| Formula | Case | Method | Remark | Thermochemical threshold energy at 0 K [eV] |
|---|---|---|---|---|
| the gas-phase dissociative ionization e⁻ + WF3(OH) → WF2(OH) + F⁺ + 2 e⁻ | - | CCSD(T)//ωB97X-D3(BJ) | not checked against measurements; a ground state's spin is unsure | 22.84 |
| the gas-phase dissociative ionization e⁻ + AsH3 → AsH2 + H⁺ + 2 e⁻ | - | ωB97M-V//ωB97X-D3(BJ) | - | 16.55 |
| the gas-phase dissociative ionization e⁻ + InMe(SH) → In(SH) + CH3⁺ + 2 e⁻ | - | CCSD(T)//ωB97X-D3(BJ) | not checked against measurements | 10.57 |
| dissociative attachment process e + OsS$_2$ → S⁻ + OsS in the gas phase | - | r2SCAN-D4//ωB97X-D3(BJ) | not checked against measurements | 3.34 |
| electron-impact ion-pair formation from gas-phase CHF$_2$CF$_2$CH$_2$F producing CHF$_2$CF$_2$⁻ and CH$_2$F⁺ | parent molecule: 1,1,2,2,3-pentafluoropropane | r2SCAN-D4//ωB97X-D3(BJ) | not checked against measurements | 11.55 |
| gas-phase dissociative electron attachment e⁻ + Si(OMe)2(OiPr) → Si(OMe)(OiPr)⁻ + OCH3 | - | PBE0-D3(BJ)//ωB97X-D3(BJ) | not checked against measurements | 2.86 |
| gas-phase ion-pair formation e⁻ + TiCpH → TiH⁺ + Cp⁻ + e⁻ | - | r2SCAN-D4//ωB97X-D3(BJ) | not checked against measurements | 9.32 |
| gas-phase dissociative electron attachment e⁻ + RhCp(CO)(PMe3) → Rh(CO)(PMe3) + Cp⁻ | - | B2GP-PLYP-D3(BJ)//ωB97X-D3(BJ) | not checked against measurements | 2.25 |
| gas-phase dissociative ionization e⁻ + InF3(PMe3) → InF3 + PMe3⁺ + 2 e⁻ | - | r2SCAN-D4//ωB97X-D3(BJ) | not checked against measurements | 9.20 |
| gas-phase dissociative electron attachment e⁻ + La(tBu)Cl2 → LaCl2⁻ + tBu | - | r2SCAN-D4//ωB97X-D3(BJ) | not checked against measurements | 1.07 |
| gas-phase dissociative electron attachment e⁻ + Al(OiPr)3 → Al(OiPr)2⁻ + OiPr | - | PBE0-D3(BJ)//ωB97X-D3(BJ) | not checked against measurements | 3.27 |
| the gas-phase dissociative ionization e⁻ + MoF5(NHtBu) → MoF4(NHtBu)⁺ + F + 2 e⁻ | - | PBE0-D3(BJ)//ωB97X-D3(BJ) | not checked against measurements | 11.76 |
| gas-phase ion-pair formation e⁻ + Hacac → CH3C(O)CHC(CH2)OH⁺ (rearranged) + H⁻ + e⁻ | parent molecule: acetylacetone (enol) | B2GP-PLYP-D3(BJ)//ωB97X-D3(BJ) | not checked against measurements | 11.85 |
| gas-phase EI fragmentation pathway LaBr$_3$ + e⁻ → LaBr$_2$ + Br⁺ + 2e⁻ | - | r2SCAN-D4//ωB97X-D3(BJ) | not checked against measurements | 16.48 |
| gas-phase dissociative ionization e⁻ + ZnH(SiMe3) → Zn(SiMe3) + H⁺ + 2 e⁻ | - | ωB97M-V//ωB97X-D3(BJ) | not checked against measurements | 16.68 |
| the gas-phase dissociative ionization e⁻ + PCl2(OEt) → PCl2 + OEt⁺ (rearranged) + 2 e⁻ | - | PBE0-D3(BJ)//ωB97X-D3(BJ) | not checked against measurements | 9.91 |